First-principles data

Ir2 Re1 (space group #62) by r2SCAN → density 22.15 g/cm³, energy above competing phases 31 meV/atom, cohesive energy 7.48 eV/atom, states at Fermi level 0.85 per eV per atom